| Formula | Symmetry | Method | Bulk modulus K [GPa] |
|---|---|---|---|
| In2BSb3 | Imm2 | DFT (PBEsol) | 54 |